formula & functional & remark & E$_{m}$(F_Rh–V_Rh) [eV] & energy barrier for interstitial F migration [eV] \\
\hline
F diffusion in bulk Rh & r2SCAN+rVV10 & the same calculation in r2SCAN missed its lab check & 1.94 & 1.03 \\